Calculations on SnPb2S3 [Immm, #71] with HSEsol (remark: doubtful: the step to a band edge, which was taken from another method's bands, may not hold here) yield a computed E_gap of 0.00 eV.